Simulation summary

We ran r²SCAN+rVV10 on a capacitor stack at 0 V (film: wurtzite Al₀.₆₇Sc₀.₃₃N (0001), both electrodes: Co (0001)) (8 cation planes thick, ordered alloy with zigzag chains of the rarer cation, hcp Co strained to fit the film, abrupt single-domain model, at the interface that the polarization points away from) (remark: not checked against measurements; an electrode reconstructed) and found that its areal density of contacts from the film's N to the electrode's Co is 18.1 per nm², its shortest length of contacts from the film's N to the electrode's Co is 1.94 Å, its mean length of contacts from the film's N to the electrode's Co is 2.15 Å, its areal density of contacts from the film's Al to the electrode's Co is 15.7 per nm², its shortest length of contacts from the film's Al to the electrode's Co is 2.60 Å and its mean length of contacts from the film's Al to the electrode's Co is 2.78 Å.